elementary step RhCl(PF3)2* → RhCl(PF3)* + PF3* on Rh(211) at an B precoverage of 11.2 nm⁻², simulation cell of 1.78 nm² in the surface plane by r2SCAN+rVV10//rev-vdW-DF2 (remark: the same calculation in rev-vdW-DF2 missed its lab check on clean surfaces' barriers; the surface itself rearranges; the slab's lower magnetic state isn't used) → transition-state energy referenced to the vapor-phase reactant -4.48 eV